According to anisotropic Eliashberg theory in PBEsol, hexagonal Mg₂Tl (space group #189) has a T_c obtained by solving the anisotropic Eliashberg equations of 0.7 K. At the anisotropic Eliashberg theory in PBEsol level, TiWC2 (space group R-3m) shows a T_c obtained by solving the anisotropic Eliashberg equations of 8.7 K. At the anisotropic Eliashberg theory in PBEsol level, cubic ordered Mg₀.₅Zn₀.₅Ga₃ (space group #225) shows a T_c obtained by solving the anisotropic Eliashberg equations of 4.7 K. According to anisotropic Eliashberg theory in PBEsol, orthorhombic Lu₄RuOs (space group #65) has a T_c obtained by solving the anisotropic Eliashberg equations of 0.0 K. At the anisotropic Eliashberg theory in PBEsol level, CaYIr4 (space group F-43m) shows a T_c obtained by solving the anisotropic Eliashberg equations of 10.6 K. At the anisotropic Eliashberg theory in PBEsol level, cubic Li₂HgPb (space group #225) shows a T_c obtained by solving the anisotropic Eliashberg equations of 2.7 K. According to anisotropic Eliashberg theory in PBEsol, orthorhombic BaPtIn₂ (space group #63) has a T_c obtained by solving the anisotropic Eliashberg equations of 0.0 K. According to anisotropic Eliashberg theory in PBEsol, orthorhombic Sr₂Rh₅B₄ (space group #69) has a T_c obtained by solving the anisotropic Eliashberg equations of 6.5 K.